Calculated properties

| formula | symmetry | case | theory | remark | result |
|---|---|---|---|---|---|
| CH2OH/Rh(100) | - | - | r2SCAN+rVV10//rev-vdW-DF2 | the same calculation in rev-vdW-DF2 missed its lab check | formation energy relative to CH4(g), H2O(g) and H2(g) 0.76 eV |
| uncoated W2N(001) in the tetragonal β-Mo2N structure type | - | ordered monolayer of the carboxylic acid C19H38O2 (R-COOH → RCOO* + ½ H2, R = octadecyl) | rev-vdW-DF2 | not checked against measurements; the uncoated surface has a lower, rebuilt form; a small difference, which magnifies errors | incremental reaction energy per added molecule (3.64 → 5.46 nm⁻², negative if exothermic) -4.3 eV |
| silicon (Si) | - | aluminum interstitial defect (Al_i), charge +2, 1 unpaired electron, no free-carrier scattering, 1e20 defects/cm³ | PBEsol (partly with r2SCAN force constants) + T-matrix and Boltzmann transport | the same calculation in r2SCAN missed its lab check on dopants that give free carriers; leaves out scattering by the defect's spin or reorientation | LTC at 300 K with the defect modelled as massless and altering only the interatomic force constants 105 W/(m·K) |
| Al4Sb3As | P-43m, cubic | aluminum-site magnesium (Mg_Al), an ordered alloy, with the pure elements as reservoirs | r2SCAN+rVV10 with HSE06 band edges | not checked against measurements | formation energy with the Fermi level at midgap 0.13 eV; most stable charge state with the Fermi level at midgap -1 e |
| SiO2-covered GaN(1-100) | - | Ga atom (bonded to 3 N at 1.85 to 1.88 Å; 2.4 Å from the defect's centre; 4.6 Å into the GaN from the interface) (the higher in binding energy of 2 such) at an N vacancy (charge +3; 3.4 Å into the GaN from the interface) in a stack | HSE | one small model of the interface | ground-state IAO charge of Ga 0.89 e |
| wurtzite-structure AlN containing 4.17 at.% magnesium and 4.17 at.% germanium relative to total cations | - | stress-free, one quasi-random Al44Mg2Ge2N48 cell, uniform polarization reversal through the layered hexagonal structure | GGA-PBEsol | not checked against measurements | ferroelectric switching barrier 201.7 meV per formula unit; ΔE(reversed − initial), same dopant site occupancy 1.4 meV per formula unit; spontaneous polarization P_s (half the switched charge along c) 133.4 μC/cm² |
| In-Ga-Zn oxide (amorphous, 5:1:3 metal atomic ratio) | - | O atom (bonded to 1 In, 1 Ga and 1 Zn at 1.82 to 2.17 Å) (the higher in coupling of 2 such), defect-free, quenched sample 6 | HSE06 on r2SCAN geometries | such values missed their lab check; a learned potential made the glass | ¹⁷O C_Q 5.98 MHz |
| HF2⁻ attack on a Si(OSiH3)(OH)2-OSiH3 cluster representing SiO2 with Si–O bond rupture in aqueous medium | - | 2 further explicit waters, etchant at 1 mol/L, associative path | LC-ωPBE-D3(BJ)/SMD//B3LYP-D4 | this method missed its lab check | reactant-complex free energy at 25 °C, referenced to the free reactants 15.9 kJ/mol; free energy of the Si–F bond-forming transition state TS1 relative to the isolated reactants at 25 °C 51.6 kJ/mol; relative free energy ΔG of the adduct IM1 at 25 °C (separated reactants taken as zero) 37.9 kJ/mol; ΔG of the second intermediate vs. separated reactants (adduct, 25 °C) 41.0 kJ/mol; ΔG(TS3, Si–O cleavage) vs. separated reactants at 25 °C 46.3 kJ/mol; free energy of the product complex with respect to the isolated reactants at 25 °C 19.4 kJ/mol |
| InAlP2 (P-4m2) with Se replacing 3.12% of the P atoms, i.e. 6.8×10²⁰ Se atoms per cm³ | - | ordered alloy, periodic array of neutral dopants, at the undoped r2SCAN lattice, no spin-orbit coupling | LAK on r2SCAN geometries | the same calculation in HSE06 missed its lab check; the sampled k-points may miss some valleys | E_F − E_V 2.567 eV; electron optical effective mass 0.463 m0; bare plasma energy 1.42 eV |
| Al(CH3)Cp adsorbed on Al/Cu-terminated θ-CuAl2(101) | - | - | optB88-vdW//rev-vdW-DF2 | the same calculation in rev-vdW-DF2 missed its lab check | E_f [reference phases: Al(s), CH4(g), H2(g)] 5.30 eV |
| CH3CHCH2N(CH3)CH3 adspecies on the Al termination of Ni2Al3(10-11) | - | - | rev-vdW-DF2 | this method missed its lab check | formation energy relative to CH4(g), NH3(g) and H2(g) 2.46 eV |
| bare Si(001)-(2×1) surface, biaxial strain +3.0% | - | reaction Bi (second layer) + Si (top layer) → Bi (top layer) + Si (second layer) (direct exchange between the top two layers; the two bonded atoms swap places directly, with no adatom or vacancy to help), 2.51 nm² cell | RPBE//r2SCAN+rVV10 | not checked against measurements; a bare dimer is flat rather than buckled in some state; its electronic state is in doubt; on this stretched face a flat dimer may be lower | energy of reaction -1.14 eV |
| splitting of adsorbed WOCl4 into adsorbed WCl4 and one O adatom on the Si-terminated (112) face of tetragonal WSi2 precovered with oxygen at an areal density of 12.1 atoms/nm² | - | 1.24 nm² cell | harmonic transition-state theory on RPBE//rev-vdW-DF2 | the surface itself rearranges; it may split as it lands; the barrier may be far too high, as the path may not begin at the reactant's lowest pose; the layer rearranges into a higher form than its reference, and a lower one may exist; may include a further rebuilding of the surface; may be too fast, as any rise to the separated fragments isn't counted | log10 of the forward rate coefficient in s⁻¹ at 200 °C -22.7; log10 of the forward rate coefficient in s⁻¹ at 300 °C -16.8; log10 of the forward rate coefficient in s⁻¹ at 400 °C -12.6 |
| amorphous In-Zn oxide (In:Zn = 5:1) | - | O atom (bonded to 3 In and 1 Zn; 2.30 Å from the defect) at an O vacancy (charge +2; the missing O was bonded to 3 In and 1 Zn; nearest metals Zn at 2.1 Å, In at 2.4 Å, In at 2.5 Å, In at 2.6 Å and In at 3.1 Å) | HSE06 on r2SCAN geometries | such values missed their lab check; a learned potential made the glass | ¹⁷O C_Q 2.59 MHz |
| gaseous Zn(O2CH) | - | name: (formato)zinc | binary-encounter-Bethe (BEB) theory on G0W0 levels//ωB97X-D3(BJ) | not checked against measurements | Maxwell-averaged electron ionisation rate coefficient ⟨σv⟩ at T_e = 2 eV 2.5e-16 m³/s; Maxwell-averaged electron ionisation rate coefficient ⟨σv⟩ at T_e = 3 eV 1.7e-15 m³/s; Maxwell-averaged electron ionisation rate coefficient ⟨σv⟩ at T_e = 5 eV 1e-14 m³/s; Maxwell-averaged electron ionisation rate coefficient ⟨σv⟩ at T_e = 10 eV 5.1e-14 m³/s |
| O adatom on Ir(211) at an hfac precoverage of 1.6×10¹⁴ cm⁻² | - | 1.82 nm² cell, hfac: hexafluoroacetylacetonate | optB88-vdW//rev-vdW-DF2 | the same calculation in rev-vdW-DF2 missed its lab check on clean surfaces; the clean surface's cell may differ in width | shift in adsorption energy vs. the clean surface (positive if weaker) 0.28 eV |
| amorphous indium-zinc oxide (1:3 In:Zn) | - | O atom (bonded to 1 In and 3 Zn; 3.89 Å from the defect) at interstitial H (charge +1; as a hydroxyl; nearest metals Zn at 2.2 Å, Zn at 2.3 Å, Zn at 2.5 Å, Zn at 2.7 Å and Zn at 2.7 Å) | r²SCAN | such values missed their lab check; a learned potential made the glass | ¹⁷O C_Q -2.17 MHz; quadrupolar asymmetry parameter η_Q 0.41 |
| HfO2:(Sr,Mo) in the polar Pca2₁ phase, on 3.12% and 3.12% of cation sites respectively | - | stress-free, one quasi-random Hf30SrMoO64 cell, single domain, axis 1 the long one and 3 along the polarization as counted from fluorite | r²SCAN | not checked against measurements | piezoelectric charge coefficient (d33) -1.7 pm/V; piezoelectric charge coefficient (d31) -7.9 pm/V; piezoelectric charge coefficient (d32) -1.6 pm/V; piezoelectric charge coefficient (d15) -4.9 pm/V; piezoelectric charge coefficient (d24) 7.6 pm/V; d33,f of a substrate-clamped film along the c axis -4.06 pm/V |
| an O vacancy in amorphous In-Ga-Zn oxide (In:Ga:Zn = 2:3:1) | - | mean over 5 sites with 2 In + 1 Ga + 1 Zn around the O site, Fermi level at the conduction band minimum, against ½O2 | HSE | a learned potential made the glass; not checked against measurements | ΔE_f (charge +2) 2.89 eV |
| gaseous V(SiCl3)Cl3 | - | - | ωB97M-V//ωB97X-D3(BJ) | - | 2S+1 (ground state) 2 |
| Cl-covered Si0.5Ge0.5(100) surface (2×1, 1 Cl on each dimer atom) | - | etch step H(g) → H (on the site's neighbour Si), with the surface's Si-Si parted (the first reaction of H• near the Ge-Si back bond of (*Ge)(*Si)(*SiCl)GeCl), near the site: one Si that starts bonded to Si at 2.35, Si at 2.37, Si at 2.38 and Ge at 2.41 Å, 1.22 nm² cell | r2SCAN+rVV10 | one random arrangement of the alloy; the saddle may be that of another motion | change Δp in the outward component of the cell's electric dipole moment from the starting surface to the activated complex -0.01 e Å; Hirshfeld (stockholder) charge of the reacting silicon atom in the activated complex -0.01 e; Hirshfeld (stockholder) charge of the reacting hydrogen atom in the activated complex -0.03 e |
| zinc selenide (ZnSe) | - | antisite selenium on the zinc sublattice (Se_Zn), net spin 1 μB at charge +1 and 0 μB at charge 0 | HSE | - | (+/0) charge transition level above the VBM 0.55 eV; (+/0) charge transition level below the CBM 1.87 eV |
| amorphous gallium-zinc oxide (1:2 Ga:Zn) | - | O atom (bonded to 2 Ga and 1 Zn; 3.06 Å from the defect) (the higher in coupling of 2 such) at interstitial H (charge +1; as a hydroxyl; nearest metals Zn at 2.4 Å, Zn at 2.5 Å, Ga at 2.6 Å, Zn at 2.7 Å and Ga at 3.4 Å) | r²SCAN | such values missed their lab check; a learned potential made the glass; includes a lasting rearrangement of the glass | ¹⁷O C_Q 6.31 MHz; quadrupolar asymmetry parameter η_Q 0.32 |
| monoclinic cobalt monogermanide | C2/m, monoclinic | (010) top surface, current along [001], single crystal with fully diffuse surfaces | r2SCAN + a Boltzmann size-effect model | not checked against measurements; its bulk resistivity comes from a calculation that missed its lab check | line resistivity at 295 K (5 nm CD, aspect ratio 1) 71.3 μΩ·cm; line resistivity at 295 K (10 nm CD, aspect ratio 1) 55.4 μΩ·cm; line resistivity at 295 K (20 nm CD, aspect ratio 1) 46.4 μΩ·cm |